Simulation summary

[PBE0-D3(BJ)//ωB97X-D3(BJ)] gas-phase reaction (AlF3)2 → 2 AlF3 (remark: not checked against measurements): BDE at 0 K = 2.06 eV
[ωB97M-V//ωB97X-D3(BJ)] Si(CF3)Cl(g) dissociating to SiCl(g) and CF3(g) (remark: not checked against measurements): BDE at 0 K = 3.05 eV
[PBE0-D3(BJ)//ωB97X-D3(BJ)] gas-phase dissociation SiMe2(NEt2) → SiMe2 + NEt2 (remark: not checked against measurements): BDE at 0 K = 2.93 eV
[PBE0-D3(BJ)//ωB97X-D3(BJ)] gas-phase dissociation ZnEt(NiPr2) → Zn(NiPr2) + C2H5 (remark: not checked against measurements): BDE at 0 K = 2.90 eV
[B2GP-PLYP-D3(BJ)//ωB97X-D3(BJ)] gas-phase dissociation FeCp(CO) → FeCp + CO (remark: not checked against measurements; spin-contaminated; a ground state's spin is unsure): BDE at 0 K = 1.49 eV
[B2GP-PLYP-D3(BJ)//ωB97X-D3(BJ)] the gas-phase dissociation AlH2(OSiMe3) → AlH2 + OSiMe3 (remark: not checked against measurements): BDE at 0 K = 5.86 eV
[ωB97M-V//ωB97X-D3(BJ)] the gas-phase dissociation SiMeI3 → SiMeI2 + I (remark: not checked against measurements): BDE at 0 K = 3.04 eV
[PBE0-D3(BJ)//ωB97X-D3(BJ)] gas-phase dissociation BuPO3H2 → CH3CH2CH2CH2P(O)OH + OH, parent molecule: butylphosphonic acid (remark: not checked against measurements): BDE at 0 K = 4.92 eV
[PBE0-D3(BJ)//ωB97X-D3(BJ)] dissociation of MoFCl into MoF and Cl in the gas phase (remark: not checked against measurements): BDE at 0 K = 4.04 eV
[PBE0-D3(BJ)//ωB97X-D3(BJ)] gas-phase dissociation EtNH2 → CH3CHNH2 + H, parent molecule: ethylamine (remark: not checked against measurements): BDE at 0 K = 3.68 eV
[r2SCAN-D4//ωB97X-D3(BJ)] the gas-phase dissociation Al(O)Me → AlMe + O (remark: not checked against measurements): BDE at 0 K = 5.43 eV
[ωB97M-V//ωB97X-D3(BJ)] the gas-phase dissociation AlCl2(NH3) → AlCl(NH3) + Cl (remark: not checked against measurements): BDE at 0 K = 3.54 eV
[PBE0-D3(BJ)//ωB97X-D3(BJ)] the gas-phase dissociation BH2(OH2) → BH2 + H2O (remark: not checked against measurements; the neutral has a lower form): BDE at 0 K = 0.66 eV
[r2SCAN-D4//ωB97X-D3(BJ)] the gas-phase dissociation ZnEt(CF3) → ZnEt + CF3 (remark: not checked against measurements): BDE at 0 K = 2.92 eV
[B2GP-PLYP-D3(BJ)//ωB97X-D3(BJ)] ZrF4(C2H4)(g) dissociating to ZrF4(g) and C2H4(g) (remark: not checked against measurements): BDE at 0 K = 0.35 eV
[B2GP-PLYP-D3(BJ)//ωB97X-D3(BJ)] the gas-phase dissociation P(OMe)3 → P(OMe)2 + OCH3 (remark: not checked against measurements): BDE at 0 K = 3.90 eV
[PBE0-D3(BJ)//ωB97X-D3(BJ)] gas-phase dissociation i-C3F7OCH3 → CF3CF(O)CF3 + CH3, parent molecule: heptafluoroisopropyl methyl ether (remark: not checked against measurements): BDE at 0 K = 3.51 eV
[CCSD(T)//ωB97X-D3(BJ)] gas-phase dissociation AlMe(NEt2) → Al(NEt2) + CH3 (remark: not checked against measurements): BDE at 0 K = 1.66 eV
[CCSD(T)//ωB97X-D3(BJ)] the gas-phase dissociation AsH2Et → AsHEt + H (remark: not checked against measurements): BDE at 0 K = 3.11 eV
[PBE0-D3(BJ)//ωB97X-D3(BJ)] the gas-phase dissociation GaF2Cl → GaFCl + F (remark: not checked against measurements): BDE at 0 K = 4.98 eV
[B2GP-PLYP-D3(BJ)//ωB97X-D3(BJ)] gas-phase dissociation InMe2Br → InMeBr + CH3 (remark: not checked against measurements): BDE at 0 K = 2.56 eV
[B2GP-PLYP-D3(BJ)//ωB97X-D3(BJ)] dissociation of IrF(NH2) into Ir(NH2) and F in the gas phase (remark: not checked against measurements; a ground state's spin is unsure; spin-contaminated): BDE at 0 K = 4.62 eV
[B2GP-PLYP-D3(BJ)//ωB97X-D3(BJ)] the gas-phase dissociation TiF4(AsH3) → TiF3(AsH3) + F (remark: not checked against measurements): BDE at 0 K = 5.52 eV
[PBE0-D3(BJ)//ωB97X-D3(BJ)] the gas-phase dissociation ZrCl2(OiPr) → ZrCl2 + OiPr (remark: not checked against measurements): BDE at 0 K = 5.19 eV
[CCSD(T)//ωB97X-D3(BJ)] the gas-phase dissociation SnFBr3 → SnBr3 + F (remark: not checked against measurements): BDE at 0 K = 4.63 eV
[PBE0-D3(BJ)//ωB97X-D3(BJ)] gas-phase dissociation Ta(NtBu)(NMe2)3 → Ta(NMe2)3 + NtBu (remark: not checked against measurements): BDE at 0 K = 6.12 eV
[PBE0-D3(BJ)//ωB97X-D3(BJ)] dissociation of CH2(SiCl3)2 into SiCl3CH2SiCl2 and Cl in the gas phase, parent molecule: bis(trichlorosilyl)methane (remark: not checked against measurements): BDE at 0 K = 4.65 eV
[ωB97M-V//ωB97X-D3(BJ)] gas-phase dissociation SeCl(OMe) → Se(OMe) + Cl (remark: not checked against measurements): BDE at 0 K = 2.64 eV
[B2GP-PLYP-D3(BJ)//ωB97X-D3(BJ)] the gas-phase dissociation IrF2(OH) → IrF(OH) + F (remark: not checked against measurements): BDE at 0 K = 3.39 eV
[B2GP-PLYP-D3(BJ)//ωB97X-D3(BJ)] the gas-phase dissociation TiCl4(CO) → TiCl3(CO) + Cl (remark: not checked against measurements): BDE at 0 K = 3.54 eV
[B2GP-PLYP-D3(BJ)//ωB97X-D3(BJ)] dissociation of WCl3 into WCl2 and Cl in the gas phase (remark: not checked against measurements; a ground state's spin is unsure): BDE at 0 K = 4.50 eV
[ωB97M-V//ωB97X-D3(BJ)] the gas-phase dissociation HiPr-fmd → CH3CHNCHNHCH(CH3)2 + CH3, parent molecule: N,N'-diisopropylformamidine (remark: not checked against measurements): BDE at 0 K = 3.27 eV